Calculated properties

- TlPbI2Cl in Cmcm: r²SCAN+rVV10 unsigned quadrupole coupling constant (QCC) of I 296 MHz, position of the highest-frequency peak in the iodine NQR spectrum 88.7 MHz, EFG tensor eigenvalue Vzz for Cl 5.39 ×10²¹ V/m², Cl quadrupolar asymmetry parameter ηQ 0.50, unsigned quadrupole coupling constant (QCC) of Cl 10.6 MHz, position of the highest-frequency peak in the chlorine NQR spectrum 5.53 MHz
- Hf1 O6 Pt2 in P-31m, trigonal: r2SCAN unsigned quadrupole coupling constant (QCC) of O 8.67 MHz, position of the highest-frequency peak in the oxygen NQR spectrum 2.57 MHz
- C4H4Cl6Ga2N2 in P21/c, monoclinic: r²SCAN+rVV10 unsigned quadrupole coupling constant (QCC) of N 2.86 MHz, position of the highest-frequency peak in the nitrogen NQR spectrum 2.41 MHz
- Ca2 Pd3 Pt6 Sr1 in R-3m, rhombohedral: r2SCAN unsigned quadrupole coupling constant (QCC) of Ca 0.278 MHz, position of the highest-frequency peak in the calcium NQR spectrum 0.060 MHz
- bismuth zinc titanate (Bi2ZnTiO6) in Cm, monoclinic: r²SCAN+rVV10 unsigned quadrupole coupling constant (QCC) of Ti 5.17 MHz, position of the highest-frequency peak in the titanium NQR spectrum 1.02 MHz
- Gd1 K2 O8 Rb1 V2 in P-3m1, trigonal: r2SCAN unsigned quadrupole coupling constant (QCC) of K 1.01 MHz, position of the highest-frequency peak in the potassium NQR spectrum 0.506 MHz, EFG tensor eigenvalue Vzz for Gd -4.74 ×10²¹ V/m², Gd quadrupolar asymmetry parameter ηQ 0.00, unsigned quadrupole coupling constant (QCC) of Gd 146 MHz, position of the highest-frequency peak in the gadolinium NQR spectrum 72.8 MHz
- Bi2 Ga1 Rb3 in Ibam, orthorhombic: r²SCAN+rVV10 unsigned quadrupole coupling constant (QCC) of Bi 597 MHz, position of the highest-frequency peak in the bismuth NQR spectrum 98.5 MHz
- Bi1 In2 Mn1 S6 in P-1, triclinic: r2SCAN unsigned quadrupole coupling constant (QCC) of Mn 9.65 MHz, position of the highest-frequency peak in the manganese NQR spectrum 2.80 MHz
- Co3 Si7 Sr1 in R-3c, rhombohedral: r2SCAN unsigned quadrupole coupling constant (QCC) of Co 56.9 MHz, position of the highest-frequency peak in the cobalt NQR spectrum 12.0 MHz
- Ag2 Ge1 Ra1 Se4 in I222, orthorhombic: r²SCAN+rVV10 unsigned quadrupole coupling constant (QCC) of Ge 4.45 MHz, position of the highest-frequency peak in the germanium NQR spectrum 0.742 MHz, EFG tensor eigenvalue Vzz for Se 29.4 ×10²¹ V/m², Se quadrupolar asymmetry parameter ηQ 0.71
- Al3 Pd2 Sc3 Si1 in P-62m, hexagonal: r2SCAN unsigned quadrupole coupling constant (QCC) of Pd 157 MHz, position of the highest-frequency peak in the palladium NQR spectrum 47.0 MHz, EFG tensor eigenvalue Vzz for Al -2.49 ×10²¹ V/m², Al quadrupolar asymmetry parameter ηQ 0.67, unsigned quadrupole coupling constant (QCC) of Al 8.83 MHz, position of the highest-frequency peak in the aluminum NQR spectrum 2.47 MHz
- Ba2 O5 Ru1 in P4/mmm, tetragonal: r2SCAN unsigned quadrupole coupling constant (QCC) of Ru 12.9 MHz, position of the highest-frequency peak in the ruthenium NQR spectrum 3.87 MHz
- BiRuTe in P21/c: r2SCAN unsigned quadrupole coupling constant (QCC) of Ru 58.2 MHz, position of the highest-frequency peak in the ruthenium NQR spectrum 17.2 MHz, EFG tensor eigenvalue Vzz for Te -11.5 ×10²¹ V/m², Te quadrupolar asymmetry parameter ηQ 0.98
- Au6 Sr1 Zn1 in P4/mmm, tetragonal: r2SCAN unsigned quadrupole coupling constant (QCC) of Zn 7.43 MHz, position of the highest-frequency peak in the zinc NQR spectrum 2.23 MHz
- Co2 Ti1 Zr1 in P4/mmm, tetragonal: r2SCAN unsigned quadrupole coupling constant (QCC) of Ti 3.05 MHz, position of the highest-frequency peak in the titanium NQR spectrum 0.655 MHz, EFG tensor eigenvalue Vzz for Co -0.19 ×10²¹ V/m², Co quadrupolar asymmetry parameter ηQ 0.00, unsigned quadrupole coupling constant (QCC) of Co 1.98 MHz, position of the highest-frequency peak in the cobalt NQR spectrum 0.424 MHz
- double perovskite strontium magnesium tungstate in I4/m, tetragonal: r2SCAN unsigned quadrupole coupling constant (QCC) of Mg 0.412 MHz, position of the highest-frequency peak in the magnesium NQR spectrum 0.124 MHz, EFG tensor eigenvalue Vzz for W 1.81 ×10²¹ V/m², W quadrupolar asymmetry parameter ηQ 0.00
- MgGa2VO6 in P1: r²SCAN+U unsigned quadrupole coupling constant (QCC) of V 7.83 MHz, position of the highest-frequency peak in the vanadium NQR spectrum 1.67 MHz
- TiNiH3 in Cmcm: r2SCAN unsigned quadrupole coupling constant (QCC) of Ni 7.44 MHz, position of the highest-frequency peak in the nickel NQR spectrum 3.72 MHz
- Mg1 Na1 Sb1 Se3 in P21/m, monoclinic: r²SCAN+rVV10 unsigned quadrupole coupling constant (QCC) of Mg 2.90 MHz, position of the highest-frequency peak in the magnesium NQR spectrum 0.850 MHz, EFG tensor eigenvalue Vzz for Sb 1.60 ×10²¹ V/m², Sb quadrupolar asymmetry parameter ηQ 0.54, unsigned quadrupole coupling constant (QCC) of Sb 21.0 MHz, position of the highest-frequency peak in the antimony NQR spectrum 6.00 MHz
- samsonite (Ag4MnSb2S6): r2SCAN unsigned quadrupole coupling constant (QCC) of Sb 321 MHz, position of the highest-frequency peak in the antimony NQR spectrum 95.6 MHz
- Th2BeC2 in I4/mmm: r2SCAN unsigned quadrupole coupling constant (QCC) of Be 1.37 MHz, position of the highest-frequency peak in the beryllium NQR spectrum 0.684 MHz, EFG tensor eigenvalue Vzz for C 0.09 ×10²¹ V/m², C quadrupolar asymmetry parameter ηQ 0.00
- C3 Mo2 Ti2 in C2/m, monoclinic: r2SCAN unsigned quadrupole coupling constant (QCC) of Mo 3.97 MHz, position of the highest-frequency peak in the molybdenum NQR spectrum 1.19 MHz
- SrZrCu4Al2 in P-6m2: r2SCAN unsigned quadrupole coupling constant (QCC) of Zr 12.5 MHz, position of the highest-frequency peak in the zirconium NQR spectrum 3.76 MHz, EFG tensor eigenvalue Vzz for Al 3.71 ×10²¹ V/m², Al quadrupolar asymmetry parameter ηQ 0.00, unsigned quadrupole coupling constant (QCC) of Al 13.2 MHz, position of the highest-frequency peak in the aluminum NQR spectrum 3.95 MHz
- Ge2 K1 Pt5 in Immm, orthorhombic: r2SCAN unsigned quadrupole coupling constant (QCC) of Ge 44.8 MHz, position of the highest-frequency peak in the germanium NQR spectrum 7.35 MHz